Calculated properties

With DFT (r2SCAN), we obtain for Lu7NbSn16 in P-1 a density ρ of 9.10 g/cm³, an E_compound − E_competing phases of 29 meV atom⁻¹, an atomization energy per atom of 4.14 eV per atom and a DOS at the Fermi level of 0.37 per eV per atom.
With r2SCAN+D4, we obtain for MoTiTe₄ in #6 a maximum local magnetic moment of 0.87 μ_B, a saturation magnetisation μ_0M_s of 0.00 T, a magnitude of the spin polarisation P at the Fermi energy of 0.00 % and an energy of the lowest non-ferromagnetic order relative to the ferromagnetic state of -34 meV per magnetic atom.
Calculations on IrK₃O₅ in #12 with DFT (r2SCAN) yield a bulk modulus of 39 GPa.
With DFT (r2SCAN), we obtain for the (210) surface of BeGeN2 in Pna21 a γ_surf of 2.3 J m⁻².